1. Mg2CoRh5B2 in P4/mbm, dilute Si solute: r²SCAN (remark: it replaces Co) enthalpy of dissolution per solute atom at saturation -0.16 eV, ΔV on adding the solute -2.5 Å³ per solute atom
2. AgBiP2S6 in P-1: r²SCAN+rVV10 minimum phosphorus–sulfur bond distance d_min 2.00 Å, minimum silver–sulfur bond distance d_min 2.55 Å, minimum bismuth–sulfur bond distance d_min 2.80 Å